First-principles data

rev-vdW-DF2 gives Ge₂Y₂Te₅ (P3̄m1) a directional harmonic mean hole mass ⟨1/mh*⟩⁻¹ of 0.552 m0. DFT (r2SCAN) predicts that Al₃PAs₂ (I4̄m2) has a directional harmonic mean hole mass ⟨1/mh*⟩⁻¹ of 0.298 m0, a Hill shear modulus of 47.12 GPa, a Young's modulus (Voigt–Reuss–Hill average) of 118.3 GPa, a stiffness matrix element C11 of 152.9 GPa and a stiffness matrix element C12 of 30.28 GPa. DFT (LDA) predicts that γ-P₃N₅ (remark: doubtful) has a directional harmonic mean hole mass ⟨1/mh*⟩⁻¹ of 0.996 m0. rev-vdW-DF2 gives schuetteite (Hg₃SO₆) (P3₁21) ((0001) biaxial strain, ε = +2.4%) (remark: doubtful: the gap is so narrow that the bands may be inverted) a directional harmonic mean hole mass ⟨1/mh*⟩⁻¹ of 1.879 m0. DFT-PBE gives TaSbO₅ (I4mm) (remark: doubtful) a directional harmonic mean hole mass ⟨1/mh*⟩⁻¹ of 1.493 m0. DFT-PBE predicts that chalcopyrite MgSiAs₂ has a directional harmonic mean hole mass ⟨1/mh*⟩⁻¹ of 0.214 m0. DFT-PBEsol gives Pb₂TiSnO₆ (I4mm) a directional harmonic mean hole mass ⟨1/mh*⟩⁻¹ of 0.613 m0. DFT-PBE gives LuYAl₂O₆ (R32) ((0001)-plane biaxial strain: +2%, cell clamped out of plane) a directional harmonic mean hole mass ⟨1/mh*⟩⁻¹ of 0.879 m0, a strain energy of 12.37 meV atom⁻¹ and a half-trace of the in-plane stress tensor (compression negative) of 9.729 GPa. r2SCAN+D3(BJ) predicts that Ga3AlAs2Sb2 (Pmm2) has a directional harmonic mean hole mass ⟨1/mh*⟩⁻¹ of 0.109 m0. DFT-PBE gives Ge₃SiO₈ (Cmmm) ((001)-plane biaxial strain: +1.5%, cell clamped out of plane) a directional harmonic mean hole mass ⟨1/mh*⟩⁻¹ of 1.400 m0, a strain energy of 5.199 meV atom⁻¹ and a half-trace of the in-plane stress tensor (compression negative) of 6.051 GPa. DFT-PBE predicts that rock-salt AgCl (Fm-3m) has a directional harmonic mean hole mass ⟨1/mh*⟩⁻¹ of 0.733 m0. DFT-PBEsol predicts that GaAlP₂ (R3m) (P = 3 GPa) has a directional harmonic mean hole mass ⟨1/mh*⟩⁻¹ of 0.272 m0. r2SCAN+D4 gives Mg₂ZnO₃ (P3̄m1) a directional harmonic mean hole mass ⟨1/mh*⟩⁻¹ of 1.108 m0. DFT-PBE predicts that Ta3SbO10 (Pm) (+0.75% uniaxial strain along [010]) (remark: doubtful) has a directional harmonic mean hole mass ⟨1/mh*⟩⁻¹ of 2.194 m0. revPBE gives monoclinic HfO2 (P21/c) (remark: doubtful) a directional harmonic mean hole mass ⟨1/mh*⟩⁻¹ of 2.750 m0. DFT-PBEsol predicts that GaAlPSb (I2₁2₁2₁) has a directional harmonic mean hole mass ⟨1/mh*⟩⁻¹ of 0.143 m0. DFT-PBE gives GaScAl₂O₆ (R3) ((112̄0) biaxial strain, ε = -1.6%) a directional harmonic mean hole mass ⟨1/mh*⟩⁻¹ of 1.642 m0, a strain energy of 6.062 meV atom⁻¹ and a half-trace of the in-plane stress tensor (compression negative) of -6.009 GPa. DFT-PBE gives GeSiS₂Se₂ (P1) (P1 ordering, 58% unlike pairs) (remark: doubtful) a directional harmonic mean hole mass ⟨1/mh*⟩⁻¹ of 1.273 m0. WC predicts that TiSiO₄ (F4̄3m) (P = 6 GPa) (remark: doubtful) has a directional harmonic mean hole mass ⟨1/mh*⟩⁻¹ of 1.612 m0. PBE+D3(BJ) predicts that Cd₃ZnSe₄ (P3m1) ((0001) biaxial strain, ε = -2.25%) has a directional harmonic mean hole mass ⟨1/mh*⟩⁻¹ of 0.199 m0. r2SCAN+rVV10 gives Li₂MnF₆ (P4₂/mnm) ((001) biaxial strain, ε = -2.4%) a directional harmonic mean hole mass ⟨1/mh*⟩⁻¹ of 5.471 m0 and a highest spin moment of any atom of 2.778 μ_B. DFT-PBE predicts that Ca₃AsPO₈ (R3m) (+3% strain along the [112̄0] axis, no transverse cell relaxation) (remark: doubtful) has a directional harmonic mean hole mass ⟨1/mh*⟩⁻¹ of 3.040 m0. DFT (LDA) gives SiGe (Cm) a directional harmonic mean hole mass ⟨1/mh*⟩⁻¹ of 0.143 m0. AM05 predicts that wurtzite GaN (P6₃mc) has a directional harmonic mean hole mass ⟨1/mh*⟩⁻¹ of 0.391 m0. When it is measured, the hole mass is 0.8 m_e (wurtzite). PBEsol+D3 gives Mg₄Zn₃O₇ (R3m) (P = 4 GPa) a directional harmonic mean hole mass ⟨1/mh*⟩⁻¹ of 1.216 m0. GLLB-SC predicts that RbAgIn2Br8 (P-1) (at 1 GPa) (remark: doubtful) has a directional harmonic mean hole mass ⟨1/mh*⟩⁻¹ of 1.770 m0. DFT-PBEsol gives a sheet of Bi2InSbSe6 a directional harmonic mean hole mass ⟨1/mh*⟩⁻¹ of 0.820 m0. mBJ predicts that LuYTa2O8 (P2) has a directional harmonic mean hole mass ⟨1/mh*⟩⁻¹ of 2.268 m0. TPSS gives ScBa2TaO6 (Amm2) (remark: doubtful) a directional harmonic mean hole mass ⟨1/mh*⟩⁻¹ of 1.627 m0. GFN1-xTB (tight binding) predicts that 27R-SiC (R3m) (-0.8% strain applied along the [112̄0] axis) has a directional harmonic mean hole mass ⟨1/mh*⟩⁻¹ of 0.928 m0. In the lab, unstrained SiC (phase not stated) shows a hole mass of 1 m_e (mean value). DFT (LDA) predicts that LiGaO₂ (P4/mmm) (+1.6% strain along the [001] axis, no transverse cell relaxation) has a directional harmonic mean hole mass ⟨1/mh*⟩⁻¹ of 1.134 m0, a strain energy of 3.445 meV atom⁻¹ and an applied uniaxial stress (σ > 0 for tension) of 8.789 GPa. DFT-PBEsol predicts that Hf3ZrO8 (Pmm2) (+1% uniaxial strain along [001], other dimensions held) (remark: doubtful) has a directional harmonic mean hole mass ⟨1/mh*⟩⁻¹ of 1.206 m0.